First-principles data

HSE06 on r2SCAN geometries predicts that an O atom (of a hydroxyl; neighbours Zn at 1.97 Å (which has 4 O), Zn at 2.00 Å (4 O), Zn at 2.38 Å (4 O); H at 0.982 Å; 0.98 Å from the defect) at interstitial H (charge +1; as a hydroxyl; nearest metals Zn at 2.3 Å, Zn at 2.4 Å, Ga at 2.8 Å, Zn at 3.1 Å and Ga at 3.2 Å) in In-Ga-Zn oxide (amorphous, 1:1:2 metal atomic ratio) (remark: such values missed their lab check; a learned potential made the glass) has a quadrupole coupling C_Q of ¹⁷O of 5.57 MHz and a field-gradient asymmetry η of 0.66. LAK on r2SCAN geometries predicts that an O atom (bonded to 2 In and 2 Ga; to 1 In and 2 Ga without the defect; 2.98 Å from the defect) at an O vacancy (charge 0; the missing O was bonded to 3 In; nearest metals In at 1.7 Å, In at 2.0 Å, In at 2.2 Å, In at 3.2 Å and In at 3.3 Å) in a-InGaO (In:Ga = 2:1) (remark: such values missed their lab check; a learned potential made the glass) has a quadrupole coupling C_Q of ¹⁷O of 4.46 MHz. RPBE on r2SCAN+rVV10 geometries predicts that a shorted capacitor of tetragonal (P4mm) PbTiO3 (001) between VN(001) electrodes (16 cation planes thick, ending in TiO2 below and PbO above, rock-salt VN strained to fit the film, abrupt single-domain model) (remark: not checked against measurements; the electrode is strained by up to 5.3%) has an energy difference between the polarities (polarized up minus down) of -0.24 J/m². rev-vdW-DF2 gives solid Fe(C5Me5)(C4H4N) (C4H4N has SMILES c1cc[n-]c1) (crystalline molecular solid, P21/c, 4 formula units per primitive unit cell, crystallographic disorder removed in the model) (remark: this method missed its lab check on differences between like compounds) a change in zero-point energy on sublimation of -3.8 kJ/mol. DD-RSH-CAM gives Cu on Zn's site in zinc-blende ZnS [F-43m] (remark: less sure for a partly filled d or f shell; this method missed its lab check) a transition level above valence band (0/-1) of 2.31 eV and a transition level below conduction band (0/-1) of 1.79 eV. Experiment gives ZnS (zinc blende, F-43m) a defect level above the valence band of 1.2 eV (for Cu, acceptor). DD-r2SCAN gives Cu replacing In in zinc-blende indium monophosphide [F-43m] (M_tot = 2 μ_B at q = 0, M_tot = 1 μ_B at q = -1) a transition level above valence band (0/-1) of 0.33 eV and a transition level below conduction band (0/-1) of 1.15 eV. In experiments on InP (F-43m), the defect level above the valence band is 0.06 eV (for Cu, acceptor). RPBE predicts that grain-boundary diffusion of Si in the Σ9 (114)[1-10] symmetric tilt boundary of bcc Mo (remark: the same calculation in r2SCAN missed its lab check) has a segregation energy from its most stable site in bulk Mo (negative if bound) of -1.18 eV. PBEsol ΔSCF on r2SCAN+rVV10 geometries predicts that a C atom (bonded to 2 H, C and Al, and to W of the surface; C-C 1.53 Å, C-Al 1.99 Å, C-surface W 2.77 Å; one of 2 alike) of intact adsorbed AlEt3 on adsorbate-free W(110) (areal coverage of 0.88 per square nanometer) (remark: not checked against measurements; at best metastable, as a reacted form is lower) has a core-level C 1s binding-energy shift (relative to C bonded to 2 H, C and Al in gaseous AlEt3, after adding the adsorbate-free surface's work function) of -0.89 eV. r2SCAN+rVV10 predicts that the etch step CHF3(g) → CHF2 (on 3 Re) + F (on 1 Re) (CHF3 breaking its C-F bond) on bare Re(0001) (1.05 nm² cell) has a Bader charge of the reacting Re atom at the transition state of 0.31 e, a Bader charge of the reacting C atom at the transition state of 1.45 e and a Bader charge of the reacting F atom at the transition state of -0.66 e. HSE06 gives Cd on a lattice site in diamond (carbon) (charge -1, spin 1/2, about C3v symmetry, nucleus: Cd with 12 C at 1.90 to 2.60 Å, part of the defect, 1.94 Å from the atom with the most spin) (remark: the isotropic part lacks core polarization) an isotropic ¹¹¹Cd hyperfine coupling a of 328 MHz and an axial ¹¹¹Cd hyperfine coupling b (A∥ = a + 2b) of -163 MHz. r2SCAN ΔSCF on HSE06 geometries gives an O atom (bonded to 2 Si at 1.62 to 1.70 Å with an angle of 133°; 1.6 Å from the defect's centre; 0.1 Å into the Si from the interface) at a Si dangling bond (backed by two Si and one O) (charge +1; 0.9 Å into the Si from the interface) in a stack of HfO2/Si(001) (remark: atoms' shifts narrowly missed their lab check; one small model of the interface; includes this model's interface dipole) a core-level O 1s binding-energy shift (relative to the mean line inside the amorphous HfO2 without the defect) of 1.53 eV. DD-r2SCAN gives interstitial C next to interstitial H in 4H-SiC [P63mc] (net spin 0 μB at charge +1 and 1 μB at charge 0) (remark: such values missed their lab check) a relaxation energy (charge +1, from the geometry of charge 0) of 0.46 eV, a Huang Rhys factor (charge +1, from the geometry of charge 0) of 5.4, an effective phonon energy (charge +1, along the +1/0 configuration coordinate) of 80 meV, a relaxation energy (charge 0, from the geometry of charge +1) of 0.48 eV, a Huang Rhys factor (charge 0, from the geometry of charge +1) of 5.5 and an effective phonon energy (charge 0, along the +1/0 configuration coordinate) of 83 meV. PBEsol ΔSCF on r2SCAN+rVV10 geometries predicts that a surface Zr atom (bonded to 6 O and H; 0.9 Å below the adsorbate-free surface's top heavy atom) beside intact adsorbed SiH3(NiPr2) on bare, unpassivated (-111) surface of the monoclinic polymorph of ZrO2 (areal coverage of 0.75 per square nanometer) (remark: its lab check passed, but had no case like this; its calibration, in a metal, may not carry over; less sure for a transition metal in a compound) has a core-level Zr 3d5/2 binding energy (from the vacuum level of the adsorbate-free surface, calibrated to one measured line) of 186.02 eV. binary-encounter-Bethe (BEB) theory on G0W0 levels//ωB97X-D3(BJ) gives gaseous Sn(iPr) (name: isopropyltin) (remark: not checked against measurements) a total electron-impact ionization cross section at 8 eV of 0.470 Å², a total electron-impact ionization cross section at 10 eV of 1.51 Å², a total electron-impact ionization cross section at 12 eV of 2.46 Å², a total electron-impact ionization cross section at 15 eV of 4.30 Å², a total electron-impact ionization cross section at 20 eV of 7.59 Å² and a total electron-impact ionization cross section at 30 eV of 11.7 Å². ωB97M-V/SMD//B3LYP-D4 predicts that Si–Si bond breaking in SiH3–SiH3 by the F⁻ ion in aqueous medium, a molecular cluster model of silicon (6 additional explicit water molecules, 1 M etchant, associative mechanism) (remark: this method missed its lab check; in ωB97M-V/SMD it lies below a neighboring minimum, so is no barrier from that side) has a Gibbs energy of the fourth transition state relative to the separated reactants (H transfer, 25 °C) of 75.1 kJ/mol. r²SCAN gives cobalt metal [P63/mmc] (under (0001)[2-1-10] shear, all other stress components relaxed) (remark: the same calculation in PBEsol missed its lab check; this functional wrongly puts hcp cobalt above fcc, which may make its peak early; in PBEsol an instability sets in before the peak) an ideal shear strength (first peak of the true stress) of 6.20 GPa. r²SCAN gives diffusive transport of niobium along the Rh(111)/TiN(111) coincidence interface (TiN terminated by Ti) (lattices matched 16:13 by surface cells, in-plane rotation 13.9°, TiN lattice strained to fit by -0.4% and -0.4%) (remark: this method missed its lab check; an idealized interface; metastable, as the host can rebuild around the defect) a segregation energy from its most stable site in bulk Rh (negative if bound) of 0.19 eV. harmonic transition-state theory on r2SCAN+rVV10//rev-vdW-DF2 predicts that the decomposition of surface-bound MoO(OH)Br2 to surface-bound MoOBr2 and OH on silicon-terminated Mo5Si3(110) (remark: the same calculation in rev-vdW-DF2 missed its lab check on barriers) has a log10 of the forward rate constant in s⁻¹ (200 °C) of 9.9, a log10 of the forward rate constant in s⁻¹ (300 °C) of 10.6, a log10 of the forward rate constant in s⁻¹ (400 °C) of 11.1 and a log10 of the backward rate constant in s⁻¹ (300 °C, per site at unit coverages) of 9.0. DD-r2SCAN predicts that a vacancy–S defect pair (V_Al–S_N) in 2H-aluminium nitride (M_tot = 1 μ_B at q = -1, M_tot = 0 μ_B at q = -2) has a mass-weighted displacement ΔQ between the charge states (-1/-2) of 1.24 amu^½ Å and a largest displacement of an atom between the charge states (-1/-2) of 0.12 Å. LAK on r2SCAN geometries predicts that an O atom (bonded to 3 In and 1 Ga; 2.91 Å from the defect) at an O vacancy holding one H (charge +1; as H on metal; the missing O was bonded to 2 In and 2 Ga; nearest metals Ga at 1.9 Å, In at 2.3 Å, Ga at 2.4 Å, In at 2.5 Å and Ga at 3.4 Å) in a-InGaO (In:Ga = 3:1) (remark: such values missed their lab check; a learned potential made the glass; the structure isn't a minimum in HSE06; includes a lasting rearrangement of the glass; the sign means little, as η is near 1) has a quadrupole coupling C_Q of ¹⁷O of -2.74 MHz. harmonic transition-state theory on rev-vdW-DF2 gives the reaction cod* → cyclo[CH2CH2CHCHCH2CHCHCH]* + H* on Al/Cu-terminated η2-CuAl(001) (axes b < c < a) (cod: 1,5-cyclooctadiene) (remark: this method missed its lab check on barriers) a log10 of the forward rate constant in s⁻¹ (200 °C) of 4.1, a log10 of the forward rate constant in s⁻¹ (300 °C) of 5.5, a log10 of the forward rate constant in s⁻¹ (400 °C) of 6.5, a log10 of the backward rate constant in s⁻¹ (300 °C, per site at unit coverages) of 6.8 and a log10 of the reaction probability per collision from the gas (300 °C) of -0.7. ωB97X-D3(BJ) predicts that the transition state of the gas-phase ligand exchange PtH(CH3)(cod) + SiH4 → PtH2(cod) + SiH3CH3 (singlet path, step 1 of 2; cod: 1,5-cyclooctadiene) has a magnitude of the imaginary frequency of 94 cm-1, a Pt-Si distance (additional bond between the two reactants) of 2.75 Å, a Pt-Si Mayer bond order (additional bond between the two reactants) of 0.29 and a total Hirshfeld charge on the first reactant's atoms of 0.05 e. HSE06 predicts that a Mn–As defect pair (Mn_Ga–As_N) in wurtzite gallium mononitride (charge +2, spin 1, about C3v symmetry, nucleus: Ga with 4 N at 1.93 to 1.95 Å, 5.82 Å from the atom with the most spin, mean of 6 alike) (remark: the isotropic part lacks core polarization) has an isotropic ⁶⁹Ga hyperfine coupling a of 2.14 MHz and an axial ⁶⁹Ga hyperfine coupling b (A∥ = a + 2b) of 0.08 MHz. r2SCAN-D4//ωB97X-D3(BJ) gives the gas-phase dissociative electron attachment e⁻ + GaCl2(hmds) → GaCl(hmds) + Cl⁻ (hmds: bis(trimethylsilyl)amido) (remark: not checked against measurements) a thermochemical threshold energy at 0 K of 0.69 eV. r²SCAN predicts that an O atom (bonded to 2 Ga and 1 Zn; 3.66 Å from the defect) at an O vacancy holding one H (charge -1; as H on metal; the missing O was bonded to 3 Ga; nearest metals Ga at 1.6 Å, Ga at 2.1 Å, Ga at 2.2 Å, Zn at 3.2 Å and Ga at 3.6 Å) in a-GaZnO (Ga:Zn = 5:1) (remark: such values missed their lab check; a learned potential made the glass; metals trap two of the electrons) has a quadrupole coupling C_Q of ¹⁷O of 4.37 MHz and a field-gradient asymmetry η of 0.30. LAK on r2SCAN geometries predicts that an O atom (bonded to 2 Ga and 1 Zn; 3.36 Å from the defect) at two interstitial H from a split H2 (charge 0; as one H on metal and a hydroxyl; the metals nearest to either H are In at 1.9 Å, Zn at 2.4 Å, Zn at 2.4 Å, Zn at 2.5 Å and Zn at 2.5 Å) in In-Ga-Zn oxide (amorphous, 2:1:2 metal atomic ratio) (remark: such values missed their lab check; a learned potential made the glass) has a quadrupole coupling C_Q of ¹⁷O of 3.61 MHz. HSE06 predicts that Cl on O's site in amorphous InGaZnO4 (cooled at 3 K/ps) (at an O site originally bonded to Ga at 1.89 Å, Ga at 1.89 Å, Ga at 1.92 Å) (remark: a learned potential made the glass; not checked against measurements; one site in one model; includes a lasting rearrangement of the glass) has a Fermi level, counted upwards from the conduction band minimum, at which the ion takes two electrons and parts into a neutral O vacancy and a distant ion (charge +1) of 0.88 eV. HSE06-D3(BJ)//r2SCAN+rVV10 with a ωB97M-V cluster correction predicts that the etch step (*N)2(*NH)Ge(NH2) + HF(g) + H2O(g) → (*N)2(*NH)GeF + H2O(g) + NH3(g) (HF replacing NH2, with H2O as the proton's relay; Ge in place of the reacting Si atom) on β-Si3N4(0001) with 6.0 NH2 and 6.0 NH per nm² (1.50 nm² cell) (remark: r2SCAN+rVV10 missed its lab check on barriers) has an activation barrier (from the adsorbed state) of 0.95 eV. PBEsol gives Cu randomly substituted for W in tungsten monocarbide [P-6m2] (24% of W sites, equivalent to 11.8 per 100 total lattice sites) a density of 13.7 g/cm³ and a volume change from the perfect crystal with as many sites (uncertain by 0.5 points or more) of -1.1 %. r2SCAN ΔSCF on HSE06 geometries predicts that a Ge atom (bonded to 1 Si at 2.42 Å and 2 Ge at 2.48 to 2.53 Å; 2.0 Å from the defect's centre; 1.8 Å into the Si0.5Ge0.5 from the interface) at a Si vacancy (charge -2; 0.7 Å into the Si0.5Ge0.5 from the interface) in a stack of pseudomorphic Si0.5Ge0.5 on Si(001) (remark: atoms' shifts narrowly missed their lab check; one small model of the interface; not converged with the cell's size) has a core-level Ge 2p binding-energy shift (relative to the mean line inside the Si0.5Ge0.5 without the defect) of -1.00 eV. HSEsol gives a Zr–Ca defect pair (Zr_Ga–Ca_Ga) in beta-gallium sesquioxide [C2/m] (lowest-energy configuration for each charge state) (remark: not checked against measurements) a relaxation volume (charge 0) of 20.4 Å³, a slope of the formation energy with tensile biaxial strain in the (001) plane (charge 0) of -346 meV/% and a slope of the formation energy with tensile strain under uniaxial stress along [100] (charge 0) of -75 meV/%. LAK with a full core hole on r2SCAN geometries predicts that an O atom (of a hydroxyl; neighbours Ga at 1.90 Å (which has 4 O), Ga at 2.15 Å (6 O), In at 2.59 Å (5 O); H at 0.986 Å; 0.99 Å from the defect) at interstitial H (charge +1; as a hydroxyl; nearest metals Ga at 2.3 Å, Ga at 2.7 Å, In at 2.7 Å, Ga at 2.8 Å and Ga at 2.9 Å) in a-InGaO (In:Ga = 1:2) (remark: such values missed their lab check; a learned potential made the glass; includes a lasting rearrangement of the glass) has a shift of the onset of the O K-edge absorption (relative to the same atom without the defect) of 1.72 eV and a shift of the centroid of the O K-edge absorption (relative to the same atom without the defect) of 1.17 eV.